Computed values

formula & symmetry & system & method & HSE06+TS exfoliation energy [meV/Å^2] \\
\hline
TiW2O8 & P-3m1 & scheme: MBD-FI, parts: layers & HSE06+TS & 43.9 \\
orthorhombic SnGeSe$_2$ & Pmc2$_1$ & scheme: MBD-FI, parts: layers & HSE06+TS (on r²SCAN+rVV10's structures) & 33.1 \\